Computed values

adsorbed O<sub>2</sub> on Ru(0001) with preadsorbed CO at 9.8 per nm², in-plane cell area 1.02 nm² | rev-vdW-DF2 | Bader charge on the adsorbate (net) -0.80 e | ΔΦ<sub>ads</sub> 0.11 eV | top harmonic vibrational frequency of the adsorbed species 634 1/cm
adsorbed HI on Mo(110) with preadsorbed (CH<sub>3</sub>)<sub>3</sub>CN at 2.9 per nm², in-plane cell area 1.75 nm² | rev-vdW-DF2 | Bader charge on the adsorbate (net) -0.24 e | ΔΦ<sub>ads</sub> -0.05 eV | top harmonic vibrational frequency of the adsorbed species 1212 1/cm
Al(C<sub>2</sub>H<sub>5</sub>)<sub>3</sub> adsorbed on Al/Ni-terminated NiAl(110) precovered with 1.2 iPr-amd per nm², 1.64 nm² cell, iPr-amd: N,N'-diisopropylacetamidinate | rev-vdW-DF2 (remark: the layer rearranges into a higher form than its reference, and a lower one may exist) | Bader charge on the adsorbate (net) 0.06 e | ΔΦ<sub>ads</sub> 0.08 eV | top harmonic vibrational frequency of the adsorbed species 2979 1/cm
Si<sub>2</sub>H<sub>6</sub> adsorbed on Si-terminated CoSi<sub>2</sub>(111) precovered with 9.9 Cl per nm², in-plane cell area 1.12 nm² | rev-vdW-DF2 (remark: the surface itself rearranges; the layer has a lower arrangement that the search missed; may include a further rebuilding of the surface) | Bader charge on the adsorbate (net) 0.01 e | ΔΦ<sub>ads</sub> 0.03 eV | top harmonic vibrational frequency of the adsorbed species 2173 1/cm